compound  space group  case  functional  remark  electron band mass [m₀]
monoclinic Al1 As2 In1  Cm  -  PBEsol  -  0.05
monoclinic O14 S2 Si4 Sn1 Zr3  Pm  -  r2SCAN  -  0.84
cubic Ca1 Cd1 Se8 Y4  F4̄3m  -  PBE  -  0.28
cubic Cs1 F6 K1 Pd1  F4̄3m  -  mBJ  doubtful  6.15
Mg6SeS5  P31m  -  PBEsol  -  0.24
monoclinic Cl4 Mo1 O4 W1  Pm  -  LDA  doubtful  0.97
triclinic Na8 O10 Se1 Te1  P1  -  PBE  -  0.51
orthorhombic Al1 Nb1 O4  Cmc2₁  -  WC  -  2.45
GeBiSbTe4  R3m  sheet, 2 layers  rev-vdW-DF2  -  0.09
Sb2Se2S  Pnma  -  PBE+D3(BJ)  doubtful  0.34
CdSnS2  R3m  sheet, 2 layers  PBE+D3(BJ)  -  0.47
monoclinic Al1 As3 Ga2 In2 P2  Cm  -  PBEsol+D3(BJ)  -  0.05
orthorhombic Ba1 O6 Sn1 Sr1 Zr1  Pmmm  -  r2SCAN  -  0.40
rhombohedral Cd1 Mg2 S5 Zn2  R3m  -  PBEsol  -  0.19
Zn3CdO4  P-43m  -  LDA  doubtful: the gap is so narrow that the bands may be inverted  0.05
ScNbO4  I-4m2  -  MS2  doubtful  0.49
orthorhombic Ge1 Hf1 O8 Si2  C222  -  PBE  -  0.56
orthorhombic Ag2 Bi1 K4 Sb1  Amm2  -  PBE  -  0.21
orthorhombic K1 Na1 Nb1 O6 Ta1  Pmm2  -  vdW-DF2  -  0.42
ScInGaN3  Cm  -  PBEsol  -  0.15
tetradymite Bi₂Te₂S  -  nanosheet, 2 layers  LDA  -  0.08
Hf2Se3S  P-3m1  -  rev-vdW-DF2  -  0.43
orthorhombic Al1 In1 S4 Sr1  Ama2  -  PBE+D3(BJ)  -  0.36
BaNbSbO6  P312  -  WC  -  0.63
monoclinic Br1 Cd1 O2 Y1  P2₁/m  -  r2SCAN  -  0.43
triclinic Al1 Ga3 In2 N6  P1  -  PBEsol  -  0.15
rhombohedral Bi1 Na1 O6 Sn2  R3  -  mBJ  -  0.76
rhombohedral S1 Se1 W1  R3m  -  RPBE  -  0.53
rhombohedral Hf5 N8 Si1  R3̄m  -  PBEsol  -  0.33
monoclinic Nb1 O4 Y1  P2/c  -  LDA  -  1.76
Ti2GeO6  C2  -  PBE+U  doubtful  1.67
monoclinic Ge4 S1 Se3  Pm  -  rev-vdW-DF2  -  0.27